Computed values

crystal  symmetry  case  theory  result
chalcopyrite Ga0.5Al0.5As(110) surface  -  film 6.0 angstroms in thickness  mBEEF  VBM depth below vacuum 5.65 eV
Ca3Al3Si2NbO14  P321, trigonal  -  r2SCAN+rVV10  computed largest eigenvalue gap in the neighborhood of the Fermi level 4.480 eV; computed highest occupied to lowest unoccupied eigenvalue gap 4.480 eV
intermetallic Ir2PdGa3(110) surface  P4/mmm, tetragonal  film 6.2 angstroms in thickness  r2SCAN+D3(BJ)+SOC  density of electronic states g(E) within roughly 0.2 eV on either side of the Fermi level 0.535 states/eV per atom
palladium chromium telluride (PdCr2Te4)  I41/amd, tetragonal  neutral missing Cr atom (V_Cr), periodic cell with 28 atoms  HSE06  density of electronic states g(E) within roughly 0.4 eV on either side of the Fermi level 0.408 states/eV per atom; spin polarisation near the Fermi level -16.07 %; total spin moment per cell 19.67 Bohr magnetons; maximum site-projected spin moment 3.454 Bohr magnetons